Simulation summary

r²SCAN with half a core hole gives an O atom (neighbours Zn at 1.87 Å (which has 3 O), In at 2.09 Å (5 O), In at 2.10 Å (5 O)) in amorphous InGaZnO4 of low density (4.75 g/cm³) (defect-free, quenched sample 4, 1 eV broadening, energy scale calibrated to ZnO's measured peak) (remark: such values missed their lab check; a learned potential made the glass) a X-ray absorption peak energy E$_{p}$ (O K edge, 5th of 5 peaks) of 541.3 eV.
r²SCAN with a full core hole gives an O atom (neighbours Zn at 2.05 Å (which has 4 O), In at 2.16 Å (5 O), In at 2.32 Å (5 O), In at 2.32 Å (5 O)) in amorphous indium gallium zinc oxide with an atomic ratio of In:Ga:Zn = 2:1:2 (defect-free, quenched sample 1, 1 eV broadening, energy scale calibrated to ZnO's measured peak) (remark: such values missed their lab check; a learned potential made the glass) a X-ray absorption peak energy E$_{p}$ (O K edge, 5th of 5 peaks) of 545.6 eV.
r²SCAN with half a core hole gives an O atom (of a hydroxyl; neighbours Zn at 2.01 Å (which has 4 O), In at 2.22 Å (6 O), In at 2.37 Å (7 O); H at 0.967 Å; 0.97 Å from the defect) at interstitial H (charge +1; as a hydroxyl; nearest metals Zn at 2.3 Å, In at 2.6 Å, In at 2.7 Å, In at 2.9 Å and In at 2.9 Å) in amorphous indium gallium zinc oxide with an atomic ratio of In:Ga:Zn = 2:1:1 (1 eV broadening, energy scale calibrated to ZnO's measured peak) (remark: such values missed their lab check; a learned potential made the glass) a X-ray absorption peak energy E$_{p}$ (O K edge, 5th of 5 peaks) of 545.8 eV.
r²SCAN with half a core hole predicts that an O atom (neighbours In at 2.10 Å (which has 6 O), In at 2.19 Å (6 O), In at 2.19 Å (6 O)) in In$_{2}$O$_{3}$ in the amorphous state (defect-free, quenched sample 4, 1 eV broadening, energy scale calibrated to ZnO's measured peak) (remark: such values missed their lab check; a learned potential made the glass) has a X-ray absorption peak energy E$_{p}$ (O K edge, 5th of 5 peaks) of 546.6 eV.
LAK with a full core hole on r²SCAN geometries gives an O atom (neighbours Ga at 1.90 Å (which has 5 O), Ga at 2.01 Å (5 O), Ga at 2.07 Å (5 O), In at 2.26 Å (6 O)) in non-crystalline In-Ga oxide of metal composition In:Ga = 1:1 (defect-free, quenched sample 1, 1 eV broadening, energy scale calibrated to ZnO's measured peak) (remark: such values missed their lab check; a learned potential made the glass) a X-ray absorption peak energy E$_{p}$ (O K edge, 5th of 5 peaks) of 544.2 eV.
LAK with a full core hole on r²SCAN geometries gives an O atom (neighbours In at 2.17 Å (which has 4 O), In at 2.20 Å (6 O), In at 2.21 Å (5 O), In at 2.42 Å (5 O); 2.63 Å from the defect) at an O vacancy (charge 0; the missing O was bonded to 3 In; nearest metals In at 1.8 Å, In at 2.2 Å, In at 2.3 Å, In at 2.8 Å and Ga at 3.8 Å) in non-crystalline In-Ga oxide of metal composition In:Ga = 3:1 (1 eV broadening, energy scale calibrated to ZnO's measured peak) (remark: such values missed their lab check; a learned potential made the glass) a X-ray absorption peak energy E$_{p}$ (O K edge, 5th of 5 peaks) of 544.7 eV.
r²SCAN with half a core hole predicts that an O atom (neighbours Zn at 1.89 Å (which has 4 O), In at 2.04 Å (5 O), In at 2.05 Å (5 O)) in amorphous indium gallium zinc oxide with an atomic ratio of In:Ga:Zn = 4:2:3 (defect-free, quenched sample 3, 1 eV broadening, energy scale calibrated to ZnO's measured peak) (remark: such values missed their lab check; a learned potential made the glass) has a X-ray absorption peak energy E$_{p}$ (O K edge, 5th of 6 peaks) of 543.9 eV and a X-ray absorption peak energy E$_{p}$ (O K edge, 6th of 6 peaks) of 546.9 eV.
r²SCAN with a full core hole predicts that an O atom (neighbours Zn at 2.01 Å (which has 4 O), In at 2.10 Å (5 O), Zn at 2.10 Å (5 O), In at 2.17 Å (5 O)) in amorphous indium gallium zinc oxide with an atomic ratio of In:Ga:Zn = 1:1:4 (defect-free, quenched sample 3, 1 eV broadening, energy scale calibrated to ZnO's measured peak) (remark: such values missed their lab check; a learned potential made the glass) has a X-ray absorption peak energy E$_{p}$ (O K edge, 5th of 5 peaks) of 545.0 eV.